## Ca2MnCoO6 (P4/mmm)
PET-OMat-S (machine-learned potential) results
remark: without LO-TO splitting
highest-frequency Γ mode without LO–TO splitting: 601 cm⁻¹

## cubic vanadium mononitride
LDA results
remark: without LO-TO splitting
highest-frequency Γ mode without LO–TO splitting: 420 cm⁻¹

## Ge3Sb2Se3Te3 (C2/m)
SevenNet-0 (machine-learned potential) results
remark: without LO-TO splitting
highest-frequency Γ mode without LO–TO splitting: 182 cm⁻¹

## B6N5P (R32)
GFN1-xTB (tight binding) results
remark: without LO-TO splitting
highest-frequency Γ mode without LO–TO splitting: 1376 cm⁻¹

## InScGaAlSe6 (R3)
SevenNet-0 (machine-learned potential) results
remark: without LO-TO splitting
highest-frequency Γ mode without LO–TO splitting: 270 cm⁻¹

## NbWVSi6 (Fmm2)
MACE-MPA-0 (machine-learned potential) results
remark: without LO-TO splitting
highest-frequency Γ mode without LO–TO splitting: 401 cm⁻¹

## ThPt2Si2 (P4/nmm), under biaxial strain of -2% in the (001) plane
r2SCAN results
remark: without LO-TO splitting
highest-frequency Γ mode without LO–TO splitting: 379 cm⁻¹

## Sr3PCl3 (Pm-3m)
PBEsol results
remark: without LO-TO splitting
highest-frequency Γ mode without LO–TO splitting: 226 cm⁻¹